Computed values

We ran r²SCAN+rVV10 on a Si atom (in H6NSi3; bonded to 2 H and N, and to N of the surface; Si-N 1.76 Å, Si-surface N 1.78 Å; one of 2 alike) of reacted trisilylamine (split into H6NSi3 (on N and Si) and 3 × H (on Si)) on clean β-Si3N4(0001) surface (coverage 0.67 per nm²) (remark: the surface is metastable, as it has a lower form; other products may be lower) and found that its minimum bond distance r_min(Si–H) is 1.47 Å, its longest Si–H bond is 1.48 Å and its height h above the top non-H atom of the adsorbate-free slab is 1.5 Å.